DFT results

an O vacancy near the interface of amorphous La2O3 on amorphous HfO2, 3.2 Å into the amorphous HfO2 from interface 2, at a site bonded to 3 Hf
functional: TASK
remark: one site in one model; shallow levels aren't counted; a lower structure may be missing
q(EF = E_VBM), a-La2O3: 2 e
stable charge q with the Fermi energy at the amorphous La2O3 conduction-band edge: -2 e